{"compound": "NaSr2Sn3", "space_group": "Cmcm, #63", "method": "PET-OMAD, quasi-harmonic to first order, on a structure that the potential relaxed and DFT didn't", "α_L (directional avg., 300 K, ML potential) [ppm/K]": 22.5, "mean Grüneisen constant at 300 K using a machine-learned force field": 1.55, "thermal pressure coefficient at 300 K from a machine-learning potential [MPa/K]": 1.92, "a-axis CTE at 300 K (MLIP) [ppm/K]": 41.5, "linear thermal expansivity parallel to b at T = 300 K (machine-learned force field) [ppm/K]": 15.1, "thermal expansion coefficient along the c axis at 300 K from a machine-learned potential [ppm/K]": 10.8}
{"compound": "LaRu2Ge2", "space_group": "I4/mmm, #139", "method": "PET-OMat, quasi-harmonic to first order (on a structure that the potential relaxed and DFT didn't)", "α_L (directional avg., 300 K, ML potential) [ppm/K]": 9.5, "mean Grüneisen constant at 300 K using a machine-learned force field": 1.60, "a-axis CTE at 300 K (MLIP) [ppm/K]": 3.9, "linear thermal expansivity parallel to b at T = 300 K (machine-learned force field) [ppm/K]": 3.9, "thermal expansion coefficient along the c axis at 300 K from a machine-learned potential [ppm/K]": 20.8}